Calculated properties

Ag7Cu2 (P-3m1) was studied in optB86b-vdW, where its electronic density of states near the Fermi level (within about 0.4 eV) equals 0.274 states/eV per atom.
Within HSE06, V4Cr(10-11) (R-3m) (film thickness 6.9 Å) is found to have a computed E_gap of 0.0 eV.
A neutral B interstitial in Fe3GaGe2 (P6/mmm) (36-atom cell) was studied in r2SCAN, where its electronic density of states near the Fermi level (within about 0.4 eV) equals 0.457 states/eV per atom, its spin polarization around the Fermi energy equals -22.42 % and its highest spin magnetic moment among all atomic sites equals 2.393 Bohr magnetons.
Within BEEF-vdW, the (110) surface of Zr2CrZn (P4/mmm) (6.9 Å film) (remark: doubtful: it includes the strain energy of another functional's geometry) is found to have a surface formation energy of 1.8 J m⁻².
Within HSE06, Ta2RuFe3 (P6_3/mmc) is found to have a computed E_gap of 0.0 eV.
Within HSE06, the (010) surface of SrCa4S5 (C2/m) (8.1 Å film) is found to have a surface formation energy of 0.9 J m⁻².
Within PET-OMat-S (machine-learned potential), Pb substituting for Tl in RbTlI2 (R3m) (1 in 7) is found to have a substitution energy E_sub of 1.0 eV.
PbCuF4(010) (C2/m) (film thickness 5.7 Å) was studied in LDA+U (remark: doubtful: the cells may differ in a second way, such as a distortion that only some of them made, so their differences needn't come from the stated change), where its electron affinity equals 5.6 eV.